DFT results

[rVV10] Ga2Te2Se [Cm] (remark: doubtful: the cell and its end members may not have kept one structure): energy of mixing from Ga2Se3 and Ga2Te3 in the C2/m structure = 20.04 meV/atom
[PET-OMAD-S+D3(BJ) (machine-learned potential)] Ga4Te5Se [Cm] (remark: doubtful: the cell and its end members may not have kept one structure): energy of mixing from Ga2Se3 and Ga2Te3 in the C2/m structure = 15.75 meV/atom